Computed values

According to r2SCAN+rVV10, a free-standing ZrO<sub>2</sub> slab (parent phase: polar orthorhombic Pca21, orientation: (001), cation layers: 6) (polar axis c, with 1 HCl taken up on each face per 27 Å² cell, faces named by its polarization as cut) (remark: not checked against measurements; the film left that phase as it relaxed, and what it became depends on the search) has an average cation Bader charge in cation layer 1 (counted from the positive polar surface) of 2.62 e, an average cation Bader charge in cation layer 2 (counted from the positive polar surface) of 2.67 e, an average cation Bader charge in cation layer 3 (counted from the positive polar surface) of 2.68 e, an average cation Bader charge in cation layer 4 (counted from the positive polar surface) of 2.68 e, an average cation Bader charge in cation layer 5 (counted from the positive polar surface) of 2.67 e and an average cation Bader charge in cation layer 6 (counted from the positive polar surface) of 2.62 e.
At the r2SCAN+rVV10 level, a free-standing HfO<sub>2</sub> slab (parent phase: polar orthorhombic Pca21, orientation: (010), cation layers: 2) (polar axis c, in-plane lattice relaxed, with areas as cut, bare) (remark: not checked against measurements; the film left that phase as it relaxed, and what it became depends on the search) shows an average Bader charge on the cations of cation plane 1, counting inwards from the surface (mean of the two sides) of 2.56 e.
At the r2SCAN+rVV10 level, an unsupported 6-cation-layer Hf<sub>0.5</sub>Zr<sub>0.5</sub>O<sub>2</sub> (001) slab cleaved from the tetragonal P42/nmc phase (indexed on a 3.6 × 3.6 × 5.2 Å cell, Hf and Zr in alternate planes, with 4 H2O taken up on each face per 26 Å² cell) (remark: not checked against measurements; the film left that phase as it relaxed, and what it became depends on the search) shows an average Bader charge on the cations of cation plane 1, counting inwards from the surface (mean of the two sides) of 2.67 e, an average Bader charge on the cations of cation plane 2, counting inwards from the surface (mean of the two sides) of 2.67 e and an average Bader charge on the cations of cation plane 3, counting inwards from the surface (mean of the two sides) of 2.67 e.
According to r2SCAN+rVV10, a free-standing (10-11) film of 4 cation layers cut from hexagonal (P-3m1) La2O3 (indexed on a 3.9 × 3.9 × 6.1 Å cell, bare) (remark: not checked against measurements) has an average Bader charge on the cations of cation plane 1, counting inwards from the surface (mean of the two sides) of 2.01 e and an average Bader charge on the cations of cation plane 2, counting inwards from the surface (mean of the two sides) of 2.08 e.
According to r2SCAN+rVV10, an unsupported 6-cation-layer slab model of the (100) surface of cubic fluorite CeO<sub>2</sub> (Fm-3m) (with 2 H2O taken up on each face per 29 Å² cell) (remark: not checked against measurements) has an average Bader charge on the cations of cation plane 1, counting inwards from the surface (mean of the two sides) of 2.43 e, an average Bader charge on the cations of cation plane 2, counting inwards from the surface (mean of the two sides) of 2.38 e and an average Bader charge on the cations of cation plane 3, counting inwards from the surface (mean of the two sides) of 2.38 e.
At the r2SCAN+rVV10 level, a substrate-free film of 5 cation layers cut parallel to (100) from crystalline GeO<sub>2</sub> of the α-PbO<sub>2</sub> structure type (Pbcn) (indexed on a 4.3 × 5.3 × 4.8 Å cell, bare) (remark: not checked against measurements) shows an average Bader charge on the cations of cation plane 1, counting inwards from the surface (mean of the two sides) of 2.46 e, an average Bader charge on the cations of cation plane 2, counting inwards from the surface (mean of the two sides) of 2.58 e and an average Bader charge on the cations of cation plane 3, counting inwards from the surface (mean of the two sides) of 2.58 e.
According to r2SCAN+rVV10, a free-standing (100) film of 2 cation layers cut from body-centred tetragonal (P42/mnm) GaN (indexed on a 5.5 × 5.5 × 3.2 Å cell, bare) (remark: not checked against measurements) has an average Bader charge on the cations of cation plane 1, counting inwards from the surface (mean of the two sides) of 1.61 e.
According to r2SCAN+rVV10, the 9-cation-layer free-standing (010) slab of C2/m θ-Al<sub>2</sub>O<sub>3</sub> (indexed on a 11.8 × 2.9 × 5.6 Å cell, bare) (remark: not checked against measurements) has an average Bader charge on the cations of cation plane 1, counting inwards from the surface (mean of the two sides) of 2.48 e, an average Bader charge on the cations of cation plane 2, counting inwards from the surface (mean of the two sides) of 2.49 e, an average Bader charge on the cations of cation plane 3, counting inwards from the surface (mean of the two sides) of 2.50 e, an average Bader charge on the cations of cation plane 4, counting inwards from the surface (mean of the two sides) of 2.50 e and an average Bader charge on the cations of cation plane 5, counting inwards from the surface (mean of the two sides) of 2.50 e.
At the r2SCAN+rVV10 level, the 10-cation-layer brookite TiO<sub>2</sub>(100) slab in vacuum (indexed on a 9.2 × 5.4 × 5.1 Å cell, bare) (remark: not checked against measurements) shows an average Bader charge on the cations of cation plane 1, counting inwards from the surface (mean of the two sides) of 2.24 e, an average Bader charge on the cations of cation plane 2, counting inwards from the surface (mean of the two sides) of 2.35 e, an average Bader charge on the cations of cation plane 3, counting inwards from the surface (mean of the two sides) of 2.35 e, an average Bader charge on the cations of cation plane 4, counting inwards from the surface (mean of the two sides) of 2.35 e and an average Bader charge on the cations of cation plane 5, counting inwards from the surface (mean of the two sides) of 2.35 e.
At the r2SCAN+rVV10 level, free-standing SnO<sub>2</sub> in the rutile structure (P42/mnm, (101) slab, thickness = 6 cation layers) (with 1 × (O added as a peroxide) on each face per 27 Å² cell) (remark: not checked against measurements) shows an average Bader charge on the cations of cation plane 1, counting inwards from the surface (mean of the two sides) of 2.48 e, an average Bader charge on the cations of cation plane 2, counting inwards from the surface (mean of the two sides) of 2.60 e and an average Bader charge on the cations of cation plane 3, counting inwards from the surface (mean of the two sides) of 2.60 e.
At the r2SCAN+rVV10 level, a β-Ga<sub>2</sub>O<sub>3</sub>(010) slab in vacuum (10 cation layers, bulk space group C2/m) (indexed on a 12.2 × 3.0 × 5.8 Å cell, at -2% biaxial strain, bare) (remark: not checked against measurements) shows an average Bader charge on the cations of cation plane 1, counting inwards from the surface (mean of the two sides) of 1.88 e, an average Bader charge on the cations of cation plane 2, counting inwards from the surface (mean of the two sides) of 1.91 e, an average Bader charge on the cations of cation plane 3, counting inwards from the surface (mean of the two sides) of 1.96 e, an average Bader charge on the cations of cation plane 4, counting inwards from the surface (mean of the two sides) of 1.96 e and an average Bader charge on the cations of cation plane 5, counting inwards from the surface (mean of the two sides) of 1.96 e.
At the r2SCAN+rVV10 level, a free-standing (11-20) film of 14 cation layers cut from wurtzite (P63mc) ZnO (bare) (remark: not checked against measurements) shows an average Bader charge on the cations of cation plane 1, counting inwards from the surface (mean of the two sides) of 1.22 e, an average Bader charge on the cations of cation plane 2, counting inwards from the surface (mean of the two sides) of 1.26 e, an average Bader charge on the cations of cation plane 3, counting inwards from the surface (mean of the two sides) of 1.26 e, an average Bader charge on the cations of cation plane 4, counting inwards from the surface (mean of the two sides) of 1.27 e, an average Bader charge on the cations of cation plane 5, counting inwards from the surface (mean of the two sides) of 1.27 e and an average Bader charge on the cations of cation plane 6, counting inwards from the surface (mean of the two sides) of 1.27 e.